Calculated properties

Q: What does PBEsol give for the band of the symmetric Si-C stretch of CH3 bonded to Si (mixed with the symmetric Si-O stretch of O bonded to two Si; one mode per cell) at the reacting site after the step O-H* + SiMe3(NMe2) → O-SiMe3* + HNMe2 on α-quartz SiO2(0001) with 9.7 geminal SiOH/nm² (1.4 nm² cell) (remark: the product may have lower forms)?
A: The mean bond length ⟨r⟩ of the stretching bonds is 1.862 angstrom.